crystal  space group  system  theory  remark  ⁶⁹Ga isotropic hyperfine coupling [MHz]  b(⁶⁹Ga) (axial hf term, A∥ = a + 2b) [MHz]
wurtzite GaN  P63mc  Sc on Ga's site next to interstitial N, charge +2, spin 1/2, about Cs symmetry, nucleus: Ga with 4 N at 1.91 to 2.01 Å, 4.54 Å from the atom with the most spin, mean of 2 alike  r2SCAN on HSE06 geometries  the isotropic part lacks core polarization; in a test radical the isotropic part was over 25% off the all-electron value  8.65  1.29